First-principles data

We ran DFT-r2SCAN on interstitial oxygen in HfZrO4 [#7] (polar orthorhombic phase, Hf and Zr in alternate (001) planes, charge -2, C1 symmetry, local vibrational mode: the only one) (remark: its lab check passed, but had no case like this; may lie within the host's longitudinal optical band) and found that its ω_harm is 806 cm-1 and its ¹⁸O-labelled mode wavenumber in the harmonic approximation (label replacing the ¹⁶O of the defect) is 802 cm-1.